Calculated properties

TiZn2Sr4BaN6 in P4/nmm, no. 129; DFT-HSE06; computed band-gap energy: 1.60 eV
Ta3KO8 in Cmcm, no. 63; DFT-r2SCAN; K_0: 68 GPa
stannic selenide in I-42d, no. 122; r²SCAN+rVV10; density: 4.99 g/cm³; formation energy with respect to competing phases: 65 meV per atom; cohesive energy (E_coh): 3.31 eV atom⁻¹ [experimental value: SnSe2 (P-3m1): cohesive energy 3.03 eV per atom (heats of formation); SnSe2 (trigonal, P-3m1): density 6.01 g/cm³]
plumbic oxide in Pbca, no. 61; DFT-r2SCAN; Wulff-averaged surface energy: 0.83 J/m^2; area fraction of the dominant facet family in the Wulff shape: 66 %; equilibrium crystal shape (ECS) flatness: 1.04; equilibrium crystal shape (ECS) elongation: 1.11; formation energy of a 5 nm nanoparticle: -0.840 eV atom⁻¹